First-principles data

1. RbK2PtGe4 (Pmmn, no. 59): r2SCAN+rVV10 spin polarisation of the current, negative for the minority spin 0.0 %, root-mean-square Fermi velocity 7.22 10⁵ m/s, lowest plasma frequency of any direction 0.30 eV, resistivity times mean free path 38.1 10⁻¹⁶ Ω m², resistivity times mean free path, along the best axis 13.9 10⁻¹⁶ Ω m², highest plasma frequency 5.23 eV
2. La4Pt2Au (I-42d, no. 122): GGA-PBEsol spin polarisation of the current, negative for the minority spin 0.0 %
3. Y3Ir (Pnma, no. 62): r²SCAN spin polarisation of the current, negative for the minority spin 0.0 %, lowest plasma frequency of any direction 1.63 eV, highest plasma frequency of any direction 1.87 eV, resistivity times mean free path 32.8 10⁻¹⁶ Ω m², resistivity times mean free path, along the best axis 30.2 10⁻¹⁶ Ω m², resistivity times mean free path, along the worst axis 34.3 10⁻¹⁶ Ω m²
4. ScZr3N4 (Pm-3m, no. 221): r²SCAN spin polarisation of the current, negative for the minority spin 0.0 %
5. Ca2Tl6N (P-3m1, no. 164): r2SCAN+rVV10 spin polarisation of the current, negative for the minority spin 0.0 %, root-mean-square Fermi velocity 7.76 10⁵ m/s, resistivity times mean free path 24.6 10⁻¹⁶ Ω m², resistivity times mean free path, along the best axis 16.5 10⁻¹⁶ Ω m², highest plasma frequency of any direction 5.15 eV
6. KTiS2 (P6_3/mmc, no. 194): r²SCAN spin polarisation of the current, negative for the minority spin 0.0 %, lowest plasma frequency of any direction 0.02 eV, highest plasma frequency of any direction 1.83 eV, resistivity times mean free path 56.4 10⁻¹⁶ Ω m², resistivity times mean free path, along the best axis 37.6 10⁻¹⁶ Ω m², root-mean-square Fermi velocity 2.51 10⁵ m/s
7. FeP3 (Pnma, no. 62): r²SCAN spin polarisation of the current, negative for the minority spin 0.0 %, lowest plasma frequency of any direction 0.95 eV, highest plasma frequency of any direction 1.35 eV, resistivity times mean free path 131.2 10⁻¹⁶ Ω m², resistivity times mean free path, along the best axis 107.2 10⁻¹⁶ Ω m², resistivity times mean free path, along the worst axis 173.0 10⁻¹⁶ Ω m²
8. NdB4 (P4/mbm, no. 127): r2SCAN+rVV10 spin polarisation of the current, negative for the minority spin 0.0 %, root-mean-square Fermi velocity 6.28 10⁵ m/s, lowest plasma frequency of any direction 2.67 eV, resistivity times mean free path 36.6 10⁻¹⁶ Ω m², resistivity times mean free path, along the best axis 25.5 10⁻¹⁶ Ω m², resistivity times mean free path, along the worst axis 46.9 10⁻¹⁶ Ω m²
9. LaPdH4 (Cmcm, no. 63): GGA-PBEsol spin polarisation of the current, negative for the minority spin 0.0 %, ratio of the highest to the middle plasma frequency 1.2
10. La2Os2I (P63/mmc): r2SCAN+rVV10 spin polarisation of the current, negative for the minority spin 0.0 %, root-mean-square Fermi velocity 1.91 10⁵ m/s, lowest plasma frequency of any direction 1.36 eV, resistivity times mean free path 23.9 10⁻¹⁶ Ω m², resistivity times mean free path, along the best axis 19.3 10⁻¹⁶ Ω m², resistivity times mean free path, along the worst axis 45.7 10⁻¹⁶ Ω m²
11. Ti3Ni5P4 (Pm, no. 6): r²SCAN spin polarisation of the current, negative for the minority spin 0.0 %, lowest plasma frequency of any direction 1.44 eV, highest plasma frequency of any direction 1.74 eV, resistivity times mean free path 34.4 10⁻¹⁶ Ω m², resistivity times mean free path, along the best axis 29.0 10⁻¹⁶ Ω m², resistivity times mean free path, along the worst axis 40.5 10⁻¹⁶ Ω m²
12. In2MoS2 (P-6m2): r2SCAN+rVV10 spin polarisation of the current, negative for the minority spin 0.0 %, root-mean-square Fermi velocity 10.10 10⁵ m/s, lowest plasma frequency of any direction 0.49 eV, resistivity times mean free path 22.8 10⁻¹⁶ Ω m², resistivity times mean free path, along the best axis 15.3 10⁻¹⁶ Ω m², resistivity times mean free path, along the worst axis 799.6 10⁻¹⁶ Ω m²
13. In5Sn3 (Cmcm, no. 63): r²SCAN spin polarisation of the current, negative for the minority spin 0.0 %, lowest plasma frequency of any direction 1.37 eV, highest plasma frequency of any direction 4.64 eV, resistivity times mean free path 30.0 10⁻¹⁶ Ω m², resistivity times mean free path, along the best axis 21.3 10⁻¹⁶ Ω m², resistivity times mean free path, along the worst axis 143.1 10⁻¹⁶ Ω m²
14. PrPt (Cmcm, no. 63): r2SCAN+rVV10 spin polarisation of the current, negative for the minority spin 0.0 %, root-mean-square Fermi velocity 6.43 10⁵ m/s, lowest plasma frequency of any direction 4.17 eV, resistivity times mean free path 11.8 10⁻¹⁶ Ω m², resistivity times mean free path, along the best axis 9.0 10⁻¹⁶ Ω m², resistivity times mean free path, along the worst axis 18.5 10⁻¹⁶ Ω m²
15. Rb2NiP (P-3m1, no. 164): r2SCAN+rVV10 spin polarisation of the current, negative for the minority spin 0.0 %, root-mean-square Fermi velocity 5.86 10⁵ m/s, lowest plasma frequency of any direction 0.48 eV, resistivity times mean free path 27.9 10⁻¹⁶ Ω m², resistivity times mean free path, along the best axis 9.5 10⁻¹⁶ Ω m², highest plasma frequency 5.51 eV
16. Zr5NiAl2 (I4/mcm, no. 140): r2SCAN+rVV10 spin polarisation of the current, negative for the minority spin 7 %, root-mean-square Fermi velocity 2.49 10⁵ m/s, lowest plasma frequency of any direction 2.21 eV, resistivity times mean free path 19.9 10⁻¹⁶ Ω m², resistivity times mean free path, along the best axis 14.4 10⁻¹⁶ Ω m², resistivity times mean free path, along the worst axis 24.7 10⁻¹⁶ Ω m²
17. La4CH2Br2 (R-3m, no. 166): r²SCAN spin polarisation of the current, negative for the minority spin 0.0 %, lowest plasma frequency of any direction 1.08 eV, highest plasma frequency of any direction 3.19 eV, resistivity times mean free path 24.2 10⁻¹⁶ Ω m², resistivity times mean free path, along the best axis 17.4 10⁻¹⁶ Ω m², resistivity times mean free path, along the worst axis 110.7 10⁻¹⁶ Ω m²
18. Nb2Se (P4/nmm, no. 129): r²SCAN spin polarisation of the current, negative for the minority spin 0.0 %
19. Ti3Te4 (P6_3/m, no. 176): r2SCAN+rVV10 spin polarisation of the current, negative for the minority spin -6 %, root-mean-square Fermi velocity 2.18 10⁵ m/s, lowest plasma frequency of any direction 0.99 eV, resistivity times mean free path 64.4 10⁻¹⁶ Ω m², resistivity times mean free path, along the best axis 33.9 10⁻¹⁶ Ω m², resistivity times mean free path, along the worst axis 117.3 10⁻¹⁶ Ω m²
20. Ta2Mo (P-3m1, no. 164): r²SCAN spin polarisation of the current, negative for the minority spin 0.0 %, lowest plasma frequency of any direction 6.06 eV, highest plasma frequency of any direction 6.44 eV, mean product of resistivity and mean free path 7.2 10⁻¹⁶ Ω m², resistivity times mean free path, along the best axis 6.8 10⁻¹⁶ Ω m², resistivity times mean free path, along the worst axis 8.0 10⁻¹⁶ Ω m²